DFT results

- diamond cubic elemental silicon, Ru_{i}, charge +1, spin 1/2, about D2d symmetry, nucleus: Si with 4 Si at 2.35 to 2.37 Å, 4.51 Å from the atom with the most spin, mean of 8 alike: r2SCAN on HSE06 geometries (remark: the isotropic part lacks core polarization) ²⁹Si isotropic hyperfine coupling constant -5.24 MHz, axial component b of the ²⁹Si hyperfine tensor (A∥ = a + 2b) -0.42 MHz